Task: estimate the WC result for a sheet of Nb3SnSe6S2 (remark: doubtful: it includes the strain energy of another functional's geometry).
Answer: alloy formation energy referenced to the corresponding Nb3SnS8 and Nb3SnSe8 sheets 9.745 meV per atom

Task: estimate the GFN1-xTB (tight binding) result for a sheet of Nb3SnSe2S6 (remark: doubtful: the cell and its end members may not have kept one structure).
Answer: alloy formation energy referenced to the corresponding Nb3SnS8 and Nb3SnSe8 sheets -20.82 meV per atom